monoclinic NaLi3NpO5 (space group Cm) / HISS / total magnetic moment per atom: 0.10 μB/atom
orthorhombic NbCo6Al5 (space group Cmmm), (010) surface plane, 6.1 Å film / vdW-DF2 (remark: doubtful) / total magnetic moment per atom: 0.10 μB/atom
tetragonal Y2Mn2ReNiSi4 (space group I-4) / DFT (r2SCAN) / total magnetic moment per atom: 0.65 μB/atom
RhNiPt3 (space group Cm) / DFT-PBEsol / total magnetic moment per atom: 0.20 μB/atom